Calculated properties

We ran HSE06 (relaxed in HSE06) on F on O's site in amorphous In-Zn oxide (In:Zn = 2:1) (at an O site originally bonded to Zn at 2.07 Å, Zn at 2.10 Å, In at 2.17 Å, In at 2.32 Å) (remark: a learned potential made the glass; not checked against measurements; one site in one model) and found that its O-vacancy filling reaction energy vs. ½F₂ (q_empty = +2, q_filled = +1, E_F at CBM, favorable below zero) is -3.94 eV.
We ran HSE06 (relaxed in HSE06) on substitutional Cl on the O site in amorphous In-Ga-O (In:Ga = 1:2) (parent site O, CN = 3: Ga (1.82 Å), In (2.10 Å), In (2.21 Å)) (remark: a learned potential made the glass; not checked against measurements; one site in one model) and found that its O-vacancy filling reaction energy vs. ½Cl₂ (q_empty = 0, q_filled = +1, E_F at CBM, favorable below zero) is -1.92 eV and its O-vacancy filling reaction energy vs. ½Cl₂ (q_empty = +2, q_filled = +1, E_F at CBM, favorable below zero) is -2.64 eV.
When N_O in amorphous In-Ga-Zn-O (In:Ga:Zn = 3:1:1) (site: O, original bond lengths: O–Zn 2.00 and 2.06 Å, O–In 2.12 and 2.21 Å) is calculated with r2SCAN meta-GGA (remark: a learned potential made the glass; not checked against measurements, and a related check on crystals missed; one site in one model), the O-vacancy filling reaction energy vs. ½N₂ (q_empty = 0, q_filled = -1, E_F at CBM, favorable below zero) is 0.38 eV and the O-vacancy filling reaction energy vs. ½N₂ (q_empty = +2, q_filled = -1, E_F at CBM, favorable below zero) is 1.17 eV.
When F_O in amorphous In-Ga-Zn-O (In:Ga:Zn = 2:1:3) (at an O site originally bonded to Ga at 1.84 Å, Zn at 2.00 Å, Ga at 2.15 Å, In at 2.18 Å) is calculated with HSE06 (relaxed in HSE06) (remark: a learned potential made the glass; not checked against measurements; one site in one model), the O-vacancy filling reaction energy vs. ½F₂ (q_empty = 0, q_filled = +1, E_F at CBM, favorable below zero) is -4.30 eV.
When N_O in amorphous In-Ga-Zn-O (In:Ga:Zn = 1:1:4) (O site with Ga–O = 1.84 Å, Zn–O = 1.99, 2.25 Å and In–O = 2.18 Å before defect formation) is calculated with DD-PBE0 (remark: a learned potential made the glass; not checked against measurements, and a related check on crystals missed; one site in one model), the O-vacancy filling reaction energy vs. ½N₂ (q_empty = 0, q_filled = -1, E_F at CBM, favorable below zero) is -0.58 eV and the O-vacancy filling reaction energy vs. ½N₂ (q_empty = +2, q_filled = -1, E_F at CBM, favorable below zero) is -1.75 eV.
We ran HISS on F on O's site in amorphous In-Ga-Zn oxide (In:Ga:Zn = 5:1:3) (at an O site originally bonded to Ga at 1.85 Å, Zn at 1.94 Å, Zn at 1.95 Å) (remark: a learned potential made the glass; not checked against measurements; one site in one model) and found that its O-vacancy filling reaction energy vs. ½F₂ (q_empty = 0, q_filled = +1, E_F at CBM, favorable below zero) is -4.60 eV and its O-vacancy filling reaction energy vs. ½F₂ (q_empty = +2, q_filled = +1, E_F at CBM, favorable below zero) is -4.90 eV.
When substitutional N on the O site in amorphous Ga-Zn-O (Ga:Zn = 5:1) (site: O, original bond lengths: O–Ga 1.90 and 1.92 Å, O–Zn 2.01 and 2.12 Å) is calculated with HSE06 hybrid DFT (remark: a learned potential made the glass; not checked against measurements, and a related check on crystals missed; one site in one model), the O-vacancy filling reaction energy vs. ½N₂ (q_empty = 0, q_filled = -1, E_F at CBM, favorable below zero) is -0.74 eV and the O-vacancy filling reaction energy vs. ½N₂ (q_empty = +2, q_filled = -1, E_F at CBM, favorable below zero) is -2.43 eV.
When F on O's site in amorphous In-Ga-Zn oxide (In:Ga:Zn = 5:1:6) (mean over sites) is calculated with HSE06 hybrid DFT (remark: a learned potential made the glass; not checked against measurements), the O-vacancy filling reaction energy vs. ½F₂ (q_empty = 0, q_filled = +1, E_F at CBM, favorable below zero) is -4.28 eV.
When F on O's site in amorphous In2O3 (at an O site originally bonded to In at 2.06 Å, In at 2.13 Å, In at 2.21 Å, In at 2.44 Å) is calculated with DD-PBE0 (remark: a learned potential made the glass; not checked against measurements; one site in one model), the O-vacancy filling reaction energy vs. ½F₂ (q_empty = 0, q_filled = +1, E_F at CBM, favorable below zero) is -4.10 eV.
We ran HSE06 hybrid DFT on Cl on O's site in amorphous InGaZnO4 of low density (5.24 g/cm³) (at an O site originally bonded to Zn at 2.02 Å, Zn at 2.04 Å, In at 2.22 Å, In at 2.23 Å) (remark: a learned potential made the glass; not checked against measurements; one site in one model) and found that its O-vacancy filling reaction energy vs. ½Cl₂ (q_empty = 0, q_filled = +1, E_F at CBM, favorable below zero) is -2.65 eV and its O-vacancy filling reaction energy vs. ½Cl₂ (q_empty = +2, q_filled = +1, E_F at CBM, favorable below zero) is -2.85 eV.
When substitutional F on the O site in amorphous In-Ga-O (In:Ga = 3:1) (on a host O site, original nearest neighbours Ga (1.81 Å), Ga (1.99 Å) and In (2.10 Å)) is calculated with DD-PBE0 (remark: a learned potential made the glass; not checked against measurements; one site in one model), the O-vacancy filling reaction energy vs. ½F₂ (q_empty = 0, q_filled = +1, E_F at CBM, favorable below zero) is -4.04 eV and the O-vacancy filling reaction energy vs. ½F₂ (q_empty = +2, q_filled = +1, E_F at CBM, favorable below zero) is -4.26 eV.
We ran HSE06 (relaxed in HSE06) on N_O in amorphous In-Ga-Zn-O (In:Ga:Zn = 1:3:2) (O site coordinated by one Ga (1.79 Å), two Zn (1.94, 2.10 Å) and one In (2.41 Å) in the pristine host) (remark: a learned potential made the glass; not checked against measurements, and a related check on crystals missed; one site in one model) and found that its O-vacancy filling reaction energy vs. ½N₂ (q_empty = 0, q_filled = -1, E_F at CBM, favorable below zero) is 1.02 eV and its O-vacancy filling reaction energy vs. ½N₂ (q_empty = +2, q_filled = -1, E_F at CBM, favorable below zero) is -0.66 eV.
When Cl_O in amorphous In-Ga-Zn-O (In:Ga:Zn = 1:1:2) (original local environment of the O site: 2 Zn at 1.98 and 2.13 Å, 2 In at 2.11 and 2.21 Å) is calculated with HISS (remark: a learned potential made the glass; not checked against measurements; one site in one model), the O-vacancy filling reaction energy vs. ½Cl₂ (q_empty = 0, q_filled = +1, E_F at CBM, favorable below zero) is -1.77 eV and the O-vacancy filling reaction energy vs. ½Cl₂ (q_empty = +2, q_filled = +1, E_F at CBM, favorable below zero) is -3.11 eV.
When N on O's site in amorphous In-Ga-Zn oxide (In:Ga:Zn = 10:1:1) (at an O site originally bonded to In at 2.09 Å, In at 2.15 Å, In at 2.18 Å) is calculated with DD-PBE0 (remark: a learned potential made the glass; not checked against measurements, and a related check on crystals missed; one site in one model), the O-vacancy filling reaction energy vs. ½N₂ (q_empty = 0, q_filled = -1, E_F at CBM, favorable below zero) is 0.62 eV and the O-vacancy filling reaction energy vs. ½N₂ (q_empty = +2, q_filled = -1, E_F at CBM, favorable below zero) is 0.42 eV.
When substitutional N on the O site in amorphous In-Zn-O (In:Zn = 1:3) (site: O, original bond lengths: O–Zn 1.99 and 2.02 Å, O–In 2.13 and 2.30 Å) is calculated with DD-PBE0 (remark: a learned potential made the glass; not checked against measurements, and a related check on crystals missed; one site in one model), the O-vacancy filling reaction energy vs. ½N₂ (q_empty = 0, q_filled = -1, E_F at CBM, favorable below zero) is 0.01 eV and the O-vacancy filling reaction energy vs. ½N₂ (q_empty = +2, q_filled = -1, E_F at CBM, favorable below zero) is -0.33 eV.
When substitutional F on the O site in amorphous Ga-Zn-O (Ga:Zn = 1:2) (parent site O, CN = 3: Ga (1.82 Å), Zn (1.92 Å), Zn (1.99 Å)) is calculated with HSE06 (relaxed in HSE06) (remark: a learned potential made the glass; not checked against measurements; one site in one model), the O-vacancy filling reaction energy vs. ½F₂ (q_empty = 0, q_filled = +1, E_F at CBM, favorable below zero) is -4.36 eV and the O-vacancy filling reaction energy vs. ½F₂ (q_empty = +2, q_filled = +1, E_F at CBM, favorable below zero) is -5.73 eV.